DFT results

Task: estimate the r2SCAN result for ScMgZr2 (space group Pmm2).
Answer: hyperbolic window width 0.00 eV and avg. Im ε_inter for λ from 800 to 2500 nm 45

Task: estimate the r2SCAN result for Rb2In7Bi (space group P-4m2).
Answer: hyperbolic window width 0.00 eV and avg. Im ε_inter for λ from 800 to 2500 nm 23

Task: estimate the r2SCAN+rVV10 result for Sr₄La₂Sb₃O₂ (space group I4/mmm).
Answer: hyperbolic window width 0.52 eV and avg. Im ε_inter for λ from 800 to 2500 nm 1.5

Q: What does r2SCAN give for MgHf4Zr5 (space group P4/mmm)?
A: The hyperbolic window width is 0.00 eV and the avg. Im ε_inter for λ from 800 to 2500 nm is 39.

Task: estimate the r2SCAN+U result for CuMg₆CoO₈ (space group P4/mmm).
Answer: hyperbolic window width 0.84 eV and avg. Im ε_inter for λ from 800 to 2500 nm 1.1

Q: What does r2SCAN give for La₃MgAg₂ (space group P4/mmm)?
A: The hyperbolic window width is 0.00 eV and the avg. Im ε_inter for λ from 800 to 2500 nm is 31.

Q: What does r2SCAN give for NdPdSn (space group P6̄2m)?
A: The hyperbolic window width is 0.00 eV and the avg. Im ε_inter for λ from 800 to 2500 nm is 26.

Task: estimate the r2SCAN result for BaMgZnIn2 (space group I-4m2).
Answer: hyperbolic window width 0.00 eV and avg. Im ε_inter for λ from 800 to 2500 nm 19

Q: What does r2SCAN give for CaIrSi₂ (space group Cmcm)?
A: The hyperbolic window width is 0.00 eV and the avg. Im ε_inter for λ from 800 to 2500 nm is 22.

Task: estimate the r2SCAN+rVV10 result for ZnScTe (space group R3̄m).
Answer: hyperbolic window width 0.21 eV and avg. Im ε_inter for λ from 800 to 2500 nm 6.6

Task: estimate the r2SCAN result for La2Cu3Al (space group P63/mmc).
Answer: hyperbolic window width 0.00 eV and avg. Im ε_inter for λ from 800 to 2500 nm 44

Q: What does r2SCAN give for Mg5Rh6Si (space group Cmmm)?
A: The hyperbolic window width is 0.00 eV and the avg. Im ε_inter for λ from 800 to 2500 nm is 24.

Q: What does r2SCAN give for Ba₃ScIn₄ (space group P4/mmm)?
A: The hyperbolic window width is 0.00 eV and the avg. Im ε_inter for λ from 800 to 2500 nm is 30.

Task: estimate the r2SCAN result for Hf₃Zr₄ (space group P6₃/m).
Answer: hyperbolic window width 0.00 eV and avg. Im ε_inter for λ from 800 to 2500 nm 39

Q: What does r2SCAN give for MgAgSn₂ (space group P4/mmm)?
A: The hyperbolic window width is 0.00 eV and the avg. Im ε_inter for λ from 800 to 2500 nm is 44.

Task: estimate the r2SCAN result for NiGa (space group P6/mmm).
Answer: hyperbolic window width 0.00 eV and avg. Im ε_inter for λ from 800 to 2500 nm 26

Task: estimate the r2SCAN result for Ta₄Co₃ (space group P6/mmm).
Answer: hyperbolic window width 0.00 eV and avg. Im ε_inter for λ from 800 to 2500 nm 59

Q: What does r2SCAN give for AgGa₇Al₃ (space group P3m1)?
A: The hyperbolic window width is 0.00 eV and the avg. Im ε_inter for λ from 800 to 2500 nm is 116.

Task: estimate the r2SCAN result for SrCu₂In₃ (space group Cmcm).
Answer: hyperbolic window width 0.00 eV and avg. Im ε_inter for λ from 800 to 2500 nm 37

Task: estimate the r2SCAN result for ZnAl₅ (space group Cm).
Answer: hyperbolic window width 0.00 eV and avg. Im ε_inter for λ from 800 to 2500 nm 81

Task: estimate the r2SCAN result for BaSr₂CaNi (space group P4/mmm).
Answer: hyperbolic window width 0.00 eV and avg. Im ε_inter for λ from 800 to 2500 nm 23

Task: estimate the r2SCAN result for Ni₅RuPt₄ (space group P4/mmm).
Answer: hyperbolic window width 0.00 eV and avg. Im ε_inter for λ from 800 to 2500 nm 72

Q: What does r2SCAN give for Pd₅Sn₃ (space group Cmmm)?
A: The hyperbolic window width is 0.00 eV and the avg. Im ε_inter for λ from 800 to 2500 nm is 27.

Q: What does r2SCAN give for La₃MgP₂N₆ (space group P3̄m1)?
A: The hyperbolic window width is 0.48 eV and the avg. Im ε_inter for λ from 800 to 2500 nm is 4.1.